Calculated properties

formula  system  method  remark  result
pristine Mo(110)  reaction Hf(OtBu)4 → Hf(OtBu)3* + OtBu* (Hf(OtBu)4 = tetrakis(tert-butoxo)hafnium), A = 1.54 nm² per cell  r2SCAN+rVV10  -  QTAIM charge of the reacting Mo atom at the transition state 0.37 e; QTAIM charge of the reacting Hf atom at the transition state 2.08 e; QTAIM charge of the reacting O atom at the transition state -1.17 e
pristine W(110)  reaction Mo(NtBu)2(NMe2)2 → Mo(NtBu)(NMe2)2* + NtBu* (Mo(NtBu)2(NMe2)2 = bis(tert-butylimido)bis(dimethylamido)molybdenum) at a full inhibitor layer of acetylacetone (enol) (bound by Hacac → C5H7O2* + ½ H2; 2.7 per nm²), less one molecule per cell,, A = 1.48 nm² per cell  r2SCAN+rVV10  the inhibitors move aside, over an unknown barrier  QTAIM charge of the reacting Mo atom at the transition state 1.76 e; QTAIM charge of the reacting N atom at the transition state -1.28 e
amorphous SiO2 at 4.1 OH per nm² with surface O-MoOF3* formed via O-H* + MoOF4 → O-MoOF3* + HF  reaction MoOF3* + H2 → MoHOF2* + HF, A = 1.45 nm² per cell  r2SCAN+rVV10  one patch of a glass that a learned potential made; the slab has a lower form  QTAIM charge of the reacting Mo atom at the transition state 2.86 e; QTAIM charge of the reacting F atom at the transition state -0.64 e